{"formula": "HgZn₂SSe₂", "sg": "Pm, No. 6", "xc": "AM05", "calculated largest gap near E_F [eV]": 0.297, "calculated E_LUMO − E_HOMO [eV]": 0.297}
{"formula": "silicon ditelluride", "case": "neutral missing Si atom in a sheet, 24-atom cell", "xc": "HSE", "calculated largest gap near E_F [eV]": 1.900, "calculated E_LUMO − E_HOMO [eV]": 1.900}
{"formula": "Sr2B2S5", "sg": "P1", "case": "P substituting for S (site 5 of 5), 1 in 20", "xc": "HSE", "calculated largest gap near E_F [eV]": 1.970, "calculated E_LUMO − E_HOMO [eV]": 1.970, "total magnetic moment per cell [μB]": 1, "maximum atom-resolved spin moment [μB]": 0.254}
{"formula": "YSc₃In₂N₆", "sg": "P3̄m1, No. 164", "case": "neutral Sc-on-In antisite, 36-atom cell", "xc": "HSE", "calculated largest gap near E_F [eV]": 1.901, "calculated E_LUMO − E_HOMO [eV]": 1.901}
{"formula": "Ga₄Al₃As₇", "sg": "P1, No. 1", "case": "Pb substituting for Al (site 2 of 2), 1 in 6", "xc": "HSE", "remark": "doubtful: a hybrid seldom loses a moment, so this one has probably kept a false state from its start", "calculated largest gap near E_F [eV]": 1.120, "calculated E_LUMO − E_HOMO [eV]": 0.000, "total magnetic moment per cell [μB]": 0.000, "maximum atom-resolved spin moment [μB]": 0.000}
{"formula": "ferrous dititanate", "sg": "Cmcm, No. 63", "case": "neutral missing O atom (next to 2 Fe and 2 Ti), 48-atom cell", "xc": "PBEsol0", "remark": "doubtful", "calculated largest gap near E_F [eV]": 1.214}
{"formula": "CsNbP₂O₈", "sg": "C2/m, No. 12", "case": "neutral P self-interstitial, 36-atom cell", "xc": "HSE", "calculated largest gap near E_F [eV]": 2.972, "calculated E_LUMO − E_HOMO [eV]": 0.495, "total magnetic moment per cell [μB]": 1, "maximum atom-resolved spin moment [μB]": 0.472}
{"formula": "mercury thioindate thiospinel", "case": "neutral S-on-Hg antisite, 28-atom cell", "xc": "LDA", "remark": "doubtful", "calculated largest gap near E_F [eV]": 0.461, "observed": "undoped HgIn2S4 (spinel, Fd-3m): band gap 2.0 eV"}